Computed values

formula & symmetry & system & method & conduction band minimum below the vacuum level [eV] & experiment \\
\hline
ordered Sn0.25Ge0.75 & R3m, rhombohedral & (11-20) facet, 8.4-Å-thick slab passivated with hydrogen & GGA-PBEsol & 3.72 & - \\
rutile-type silicon(IV) oxide & - & (101) facet, 4.5 Å thick film & rVV10 & 2.54 & SiO2 (amorphous): electron affinity 0.9 eV (298 K) \\
ordered HgS0.5Se0.5 & P3m1, trigonal & (11-20) facet, 8.7 Å thick film & HSEsol & 4.68 & - \\
Si3Ge2Sn & Imm2 & (100) surface, 6.1 Å film, hydrogen-capped & GGA-PBE & 3.53 & - \\